First-principles data

crystal  symmetry  case  theory  result  experiment
dichromium boride  I4/mcm, no. 140  (2 1 1) face, spin-unpolarized  DFT-r2SCAN  work function 4.9 eV  Cr2B (Fddd): work function = 2.46 eV (extrapolated to 0 K from linear high-temperature dependence)
AlCr₂Ti  Fm-3m, no. 225  -  DFT-r2SCAN  calculated density 5.06 g/cm³; energy above the convex hull of competing phases 108 meV atom⁻¹; E_coh 3.93 eV/atom; N(E_F) 1.13 per eV per atom  -